First-principles data

Formula  Symmetry  System  Functional  Remark  Result
RhCo  P-6m2  +3% biaxial strain in the (0001) plane, other dimensions held  DFT-PBE  -  density of states within about 0.2 eV of the Fermi level 1.132 states/eV per atom; mean Fermi velocity 3.453 10⁵ m/s; spin polarisation near the Fermi level -17.27 %; largest spin moment on one atom 1.980 μB
PtSnWS$_{6}$  P3m1  -  rev-vdW-DF2  -  density of states within about 0.2 eV of the Fermi level 0.165 states/eV per atom
Ca$_{2}$Cd$_{3}$As$_{3}$  P4mm  -  DFT (LDA)  doubtful  density of states within about 0.2 eV of the Fermi level 0.361 states/eV per atom
RuCoNi  P3m1  +3% biaxial strain in (0001), no Poisson relaxation  DFT-PBE  -  density of states within about 0.2 eV of the Fermi level 1.486 states/eV per atom; mean Fermi velocity 2.844 10⁵ m/s; spin polarisation near the Fermi level -18.35 %; largest spin moment on one atom 1.517 μB
Fe$_{3}$Pt  Pm$\bar{3}$m  -  DFT-PBE  doubtful  density of states within about 0.2 eV of the Fermi level 1.474 states/eV per atom; mean Fermi velocity 3.701 10⁵ m/s
rock-salt niobium mononitride  -  -  DFT-PBE  -  density of states within about 0.2 eV of the Fermi level 0.463 states/eV per atom; mean Fermi velocity 8.386 10⁵ m/s
hafnium monoboride  Fm$\bar{3}$m  in the unit cell of HfC  DFT-PBE  -  density of states within about 0.2 eV of the Fermi level 0.495 states/eV per atom; mean Fermi velocity 7.234 10⁵ m/s
HfPt$_{2}$SeTe$_{5}$  P3m1  -  DFT-r2SCAN  -  density of states within about 0.2 eV of the Fermi level 0.238 states/eV per atom
RhCu  Cmmm  at 3 gigapascals  DFT-r2SCAN  -  density of states within about 0.2 eV of the Fermi level 1.181 states/eV per atom; mean Fermi velocity 3.693 10⁵ m/s
Pt$_{3}$Cu$_{2}$Hg$_{3}$  P4mm  -  PW91  -  density of states within about 0.2 eV of the Fermi level 0.350 states/eV per atom
TiNbGe$_{2}$  Cmmm  -  DFT-PBE  -  density of states within about 0.2 eV of the Fermi level 0.564 states/eV per atom; mean Fermi velocity 4.040 10⁵ m/s
TiTaSi$_{2}$  R$\bar{3}$m  -  LAK  -  density of states within about 0.2 eV of the Fermi level 0.528 states/eV per atom; mean Fermi velocity 4.784 10⁵ m/s
SrLa$_{2}$FeO$_{6}$  R$\bar{3}$  -  rSCAN  -  density of states within about 0.2 eV of the Fermi level 0.426 states/eV per atom; spin polarisation near the Fermi level 99.90 %; largest spin moment on one atom 3.403 μB
ThBi  Pm$\bar{3}$m  in the unit cell of ThSb  r2SCAN+D3(BJ)-ATM  -  density of states within about 0.2 eV of the Fermi level 0.933 states/eV per atom; mean Fermi velocity 4.210 10⁵ m/s
FeCo$_{3}$  Pmm2  (010) in-plane biaxial strain of -3%  DFT-r2SCAN  -  density of states within about 0.2 eV of the Fermi level 0.989 states/eV per atom; mean Fermi velocity 2.685 10⁵ m/s; spin polarisation near the Fermi level -75.65 %; largest spin moment on one atom 2.740 μB
Hf$_{4}$ZrCN$_{4}$  R3m  -  DFT-PBE  -  density of states within about 0.2 eV of the Fermi level 0.313 states/eV per atom